AlB2-type VB$_2$ (P6/mmm, #191), Va$_\text{B}^{×}$ defect, 24-atom simulation cell by DFT (r2SCAN) → average outward displacement of the defect's nearest neighbors -0.044 Å, maximum change in position of a host atom 0.044 Å
indium gallium aluminum antimonide (InGaAlSb$_3$) (P3m1, #156), In$_\text{Al}^{×}$ defect, 24-atom simulation cell by DFT-PBE → average outward displacement of the defect's nearest neighbors 0.114 Å, maximum change in position of a host atom 0.149 Å
indium gallium nitride (In$_2$GaN$_3$) (P3m1, #156), Vac$_\text{Ga}^{×}$ defect (site 1 of 2), 36-atom simulation cell by DFT-PBE → average outward displacement of the defect's nearest neighbors 0.516 Å, maximum change in position of a host atom 0.582 Å
NbWS$_2$Se$_2$ (P3m1, #156), Se$_\text{S}^{×}$ defect (next to 3 Nb), 24-atom simulation cell by PBE+D3(BJ) → average outward displacement of the defect's nearest neighbors 0.041 Å, maximum change in position of a host atom 0.041 Å
rock salt ZnO, Vac$_\text{Zn}^{×}$ defect, 32-atom simulation cell by DFT-PBEsol → average outward displacement of the defect's nearest neighbors 0.143 Å, maximum change in position of a host atom 0.143 Å
phenacite-type Ge$_3$N$_4$, Vac$_\text{Ge}^{×}$ defect, 28-atom simulation cell by DFT-PBE → average outward displacement of the defect's nearest neighbors 0.024 Å, maximum change in position of a host atom 0.368 Å
Heusler Co$_2$MnSi (Fm$\bar{3}$m, #225), Vac$_\text{Mn}^{×}$ defect, 32-atom simulation cell by DFT (LDA) → average outward displacement of the defect's nearest neighbors -0.006 Å, maximum change in position of a host atom 0.037 Å
hafnium titanium oxide (HfTiO$_4$) (Pc, #7), Vac$_\text{Ti}^{×}$ defect, 24-atom simulation cell by DFT-PBEsol → average outward displacement of the defect's nearest neighbors 0.222 Å, maximum change in position of a host atom 0.566 Å
W$_3$NbS$_7$Se (P3m1, #156), Vac$_\text{S}^{×}$ defect (site 5 of 7), 36-atom simulation cell by PBE+D3(BJ) → average outward displacement of the defect's nearest neighbors -0.023 Å, maximum change in position of a host atom 0.026 Å
4H-SiC (P6$_3$mc, #186), Si$_\text{C}^{×}$ defect (site 1 of 2), 32-atom simulation cell by DFT-PBEsol → average outward displacement of the defect's nearest neighbors 0.224 Å, maximum change in position of a host atom 0.291 Å
indium gallium aluminum antimonide (InGa$_2$AlSb$_4$) (P1, #1), Ga$_\text{Al}^{×}$ defect, 32-atom simulation cell by DFT (r2SCAN) → average outward displacement of the defect's nearest neighbors -0.011 Å, maximum change in position of a host atom 0.015 Å
indium gallium nitride (In$_5$GaN$_6$) (P3m1, #156), Vac$_\text{In}^{×}$ defect (site 2 of 5), 36-atom simulation cell by DFT-PBE → average outward displacement of the defect's nearest neighbors 0.236 Å, maximum change in position of a host atom 0.271 Å
MgTiO3 (C2/m), neutral O vacancy (4-fold site), 30-atom cell by DFT (r2SCAN) → average outward displacement of the defect's nearest neighbors 0.039 Å, maximum change in position of a host atom 0.101 Å
scandium lead niobium oxide (ScPb$_2$NbO$_6$) (Amm2, #38), Vac$_\text{O}^{×}$ defect (next to 2 Sc), 30-atom simulation cell by DFT-PBEsol → average outward displacement of the defect's nearest neighbors 0.101 Å, maximum change in position of a host atom 0.169 Å
Mo$_2$S$_3$Se (P3m1, #156), S$_\text{Se}^{×}$ defect, 24-atom simulation cell by PBE+D3(BJ) → average outward displacement of the defect's nearest neighbors -0.020 Å, maximum change in position of a host atom 0.020 Å
GeSe2 (I-42d), neutral Se vacancy, 24-atom cell by DFT-PBE → average outward displacement of the defect's nearest neighbors -0.402 Å, maximum change in position of a host atom 0.580 Å
magnesium mercury zinc telluride (Mg$_2$HgZn$_2$Te$_5$) (Cm, #8), Vac$_\text{Te}^{×}$ defect (site 4 of 5), 30-atom simulation cell by DFT-PBE → average outward displacement of the defect's nearest neighbors 0.029 Å, maximum change in position of a host atom 1.204 Å
indium gallium aluminum phosphide (In$_2$GaAlP$_4$) (Cm, #8), Vac$_\text{P}^{×}$ defect (site 7 of 8), 32-atom simulation cell by DFT-PBEsol → average outward displacement of the defect's nearest neighbors -0.219 Å, maximum change in position of a host atom 0.577 Å
C15 ZrV2 (Fd-3m), neutral V-on-Zr antisite, 24-atom cell by DFT (r2SCAN) → average outward displacement of the defect's nearest neighbors -0.085 Å, maximum change in position of a host atom 0.110 Å
Sn$_2$GeSe$_6$ (P$\bar{3}$1m, #162), Vac$_\text{Se}^{×}$ defect, 27-atom simulation cell by r2SCAN+D3(BJ) → average outward displacement of the defect's nearest neighbors 0.248 Å, maximum change in position of a host atom 0.313 Å
Si$_5$C$_3$ (Pm, #6), Vac$_\text{Si}^{×}$ defect (site 3 of 5), 32-atom simulation cell by DFT-PBEsol (remark: doubtful: a label or description may not fit the structure that was computed) → average outward displacement of the defect's nearest neighbors 0.238 Å
GeSi$_2$O$_6$ (C2, #5), Vac$_\text{Ge}^{×}$ defect, 36-atom simulation cell by DFT-PBEsol → average outward displacement of the defect's nearest neighbors -0.150 Å, maximum change in position of a host atom 0.323 Å
Ge$_3$Si$_3$C$_2$ (P3m1, #156), Vac$_\text{C}^{×}$ defect (next to 3 Ge and 1 Si), 32-atom simulation cell by DFT (r2SCAN) → average outward displacement of the defect's nearest neighbors -0.176 Å, maximum change in position of a host atom 0.701 Å
indium gallium aluminum nitride (In$_3$GaAl$_2$N$_6$) (P3m1, #156), Ga$_\text{Al}^{×}$ defect (site 1 of 2), 36-atom simulation cell by DFT-PBEsol → average outward displacement of the defect's nearest neighbors 0.050 Å, maximum change in position of a host atom 0.050 Å